loss of one H atom from adsorbed BH3 to the Mo(321) surface, leaving BH2* and H*, at a N(CH3)2 precoverage of 3.6 per nm², surface cell area 1.11 nm² by RPBE//rev-vdW-DF2 (remark: any barrier to entering the layer is left out) -> energy of the activated complex relative to the reactant in the gas phase -1.87 eV
reaction Ru(cymene)(chd)* → Ru(cymene)* + chd* on Ru(10-15) precovered with 11.8 H per nm², 1.69 nm² cell, chd: 1,3-cyclohexadiene, cymene: p-cymene by r2SCAN+rVV10//rev-vdW-DF2 (remark: the same calculation in rev-vdW-DF2 missed its lab check on clean surfaces' barriers; the barrier may be far too high, as the path may not begin at the reactant's lowest pose) -> energy of the activated complex relative to the reactant in the gas phase -3.89 eV, TS energy shift, covered minus clean surface, gas-referenced 1.97 eV